amorphous In-Ga-Zn-O (In:Ga:Zn = 5:1:6), O atom (bonded to 2 In and 2 Zn; 2.79 Å from the defect) at interstitial H (charge -1; as H on metal; nearest metals Zn at 1.9 Å, In at 2.0 Å, In at 2.2 Å, Zn at 3.2 Å and Ga at 3.3 Å) by HSE06 on r²SCAN geometries (remark: such values missed their lab check; a learned potential made the glass; usually not the lowest form at this charge) → quadrupole coupling C_Q of ¹⁷O 2.56 MHz
amorphous In-Ga-Zn-O (In:Ga:Zn = 3:1:1), O atom (bonded to 2 In and 1 Ga at 1.83 to 2.13 Å), quenched structure 1, no defects by HSE06 on r²SCAN geometries (remark: such values missed their lab check; a learned potential made the glass) → quadrupole coupling C_Q of ¹⁷O 5.43 MHz
amorphous In-Ga-Zn-O (In:Ga:Zn = 1:1:2), O atom (bonded to 1 In and 2 Zn; 2.93 Å from the defect) at an O vacancy (charge +2; the missing O was bonded to 2 In and 2 Zn; nearest metals Zn at 2.1 Å, In at 2.1 Å, In at 2.5 Å, Zn at 2.7 Å and Zn at 3.3 Å) by HSE06 on r²SCAN geometries (remark: such values missed their lab check; a learned potential made the glass) → quadrupole coupling C_Q of ¹⁷O 5.10 MHz
amorphous InGaZnO4 of low density (5.24 g/cm³), O atom (bonded to 2 In and 2 Zn at 1.90 to 2.34 Å), defect-free, quenched sample 8 by r²SCAN with semicore states (remark: such values missed their lab check; a learned potential made the glass) → quadrupole coupling C_Q of ¹⁷O -3.14 MHz